Computed values

Calculations on rhombohedral lanthanum nickel telluride (La2NiTe) [No. 166] with r2SCAN yield an electronic DOS in a window of about ±0.2 eV centered on the Fermi energy of 0.563 states/eV per atom and a mean Fermi velocity ⟨vF⟩ of 2.699 10⁵ m/s.
Calculations on CsZn4Bi3 [P4/mmm] with LDA yield an electronic DOS in a window of about ±0.2 eV centered on the Fermi energy of 0.136 states/eV per atom.
With r2SCAN, we obtain for tetragonal Sc-Ru-Ag compound Sc3RuAg2 [No. 123] (+1% [001] uniaxial strain) an electronic DOS in a window of about ±0.2 eV centered on the Fermi energy of 0.624 states/eV per atom, an elastic strain energy of 0.590 meV/atom and a uniaxial stress (tension positive) of 0.933 GPa.
With TASK, we obtain for rhombohedral Ga3Al2N3Sb2 [No. 160] (remark: doubtful) an electronic DOS in a window of about ±0.2 eV centered on the Fermi energy of 0.186 states/eV per atom.
With HISS, we obtain for tetragonal vanadium boride (V3B2) [No. 127] an electronic DOS in a window of about ±0.2 eV centered on the Fermi energy of 0.196 states/eV per atom.
With HISS, we obtain for cubic Ni-Ga-Al compound Ni2GaAl [No. 225] an electronic DOS in a window of about ±0.2 eV centered on the Fermi energy of 0.275 states/eV per atom and a mean Fermi velocity ⟨vF⟩ of 11.03 10⁵ m/s.
With r2SCAN, we obtain for damiaoite (PtIn2) ([110], [001] shear strain component = +4.5%) an electronic DOS in a window of about ±0.2 eV centered on the Fermi energy of 0.364 states/eV per atom, a mean Fermi velocity ⟨vF⟩ of 11.74 10⁵ m/s, an elastic strain energy of 4.143 meV/atom and a shear stress τ of 1.420 GPa.
Calculations on tetragonal Ir-Cu compound Ir3Cu [No. 123] with r2SCAN+SOC yield an electronic DOS in a window of about ±0.2 eV centered on the Fermi energy of 0.693 states/eV per atom and a mean Fermi velocity ⟨vF⟩ of 4.874 10⁵ m/s.
With r2SCAN, we obtain for tetragonal V-Pd-Au compound VPd2Au [No. 123] (uniaxial strain ∥ [100]: +1.5%, transverse dimensions constant) an electronic DOS in a window of about ±0.2 eV centered on the Fermi energy of 0.845 states/eV per atom, a mean Fermi velocity ⟨vF⟩ of 4.231 10⁵ m/s, an elastic strain energy of 3.247 meV/atom and a uniaxial stress (tension positive) of 4.289 GPa.
Calculations on ZrRhAuZn [I-4m2] with HSEsol (remark: doubtful: the average over energy may be far from the value at the Fermi level itself, and can even change the other way) yield an electronic DOS in a window of about ±0.2 eV centered on the Fermi energy of 0.199 states/eV per atom.
Calculations on Ta2Se3 [P21/m] (-2% biaxial strain in the (010) plane) with PBEsol yield an electronic DOS in a window of about ±0.2 eV centered on the Fermi energy of 0.387 states/eV per atom, an elastic strain energy of 10.14 meV/atom and a mean in-plane normal stress in the tension-positive convention of -4.334 GPa.
With PBEsol, we obtain for PtPbBiO6 [P312] (+2.4% biaxial strain in the (0001) plane) an electronic DOS in a window of about ±0.2 eV centered on the Fermi energy of 0.395 states/eV per atom, an elastic strain energy of 10.21 meV/atom and a mean in-plane normal stress in the tension-positive convention of 4.832 GPa.
Calculations on hexagonal lanthanum copper telluride (LaCuTe) [No. 187] (constrained to the LaPdTe lattice) with HSE12 yield an electronic DOS in a window of about ±0.2 eV centered on the Fermi energy of 0.107 states/eV per atom.
With rev-vdW-DF2, we obtain for tetragonal La-Ru-Zn compound La3RuZn2 [No. 123] an electronic DOS in a window of about ±0.2 eV centered on the Fermi energy of 1.133 states/eV per atom.
Calculations on LiBaTlSb2 [I-4m2] with LDA yield an electronic DOS in a window of about ±0.2 eV centered on the Fermi energy of 0.212 states/eV per atom.
Calculations on TaRuRhGa [F-43m] (on the lattice of ZrRuRhGa) with PBEsol yield an electronic DOS in a window of about ±0.2 eV centered on the Fermi energy of 0.979 states/eV per atom and a mean Fermi velocity ⟨vF⟩ of 2.345 10⁵ m/s.
Calculations on Hf3Si2 [P4/mbm] (+0.5% biaxial strain in the (001) plane) with HSE06 yield an electronic DOS in a window of about ±0.2 eV centered on the Fermi energy of 0.490 states/eV per atom, an elastic strain energy of 0.897 meV/atom and a mean in-plane normal stress in the tension-positive convention of 1.525 GPa.
Calculations on tetragonal Mg-Cu-In compound Mg3Cu2In [No. 123] (under biaxial strain of -0.75% in the (001) plane) with HSE06 yield an electronic DOS in a window of about ±0.2 eV centered on the Fermi energy of 0.275 states/eV per atom.
With r2SCAN+SOC, we obtain for hexagonal Zr-Pt-Rh-Zn compound Zr3Pt2RhZn3 [No. 189] an electronic DOS in a window of about ±0.2 eV centered on the Fermi energy of 0.640 states/eV per atom.
With r2SCAN+rVV10, we obtain for CaScCo2Pb2 [P-3m1] an electronic DOS in a window of about ±0.2 eV centered on the Fermi energy of 0.672 states/eV per atom.
Calculations on rhombohedral La-Ni-Cu compound LaNiCu2 [No. 160] with HSE06 yield an electronic DOS in a window of about ±0.2 eV centered on the Fermi energy of 0.398 states/eV per atom and a mean Fermi velocity ⟨vF⟩ of 4.772 10⁵ m/s.
Calculations on cubic Ti-Ir-Pd-Cu compound TiIrPdCu [No. 216] with vdW-DF2 yield an electronic DOS in a window of about ±0.2 eV centered on the Fermi energy of 0.400 states/eV per atom and a mean Fermi velocity ⟨vF⟩ of 3.525 10⁵ m/s.
Calculations on L21 Fe2GaV with WC yield an electronic DOS in a window of about ±0.2 eV centered on the Fermi energy of 0.143 states/eV per atom.
With r2SCAN, we obtain for orthorhombic Ta2CN [No. 36] an electronic DOS in a window of about ±0.2 eV centered on the Fermi energy of 0.506 states/eV per atom.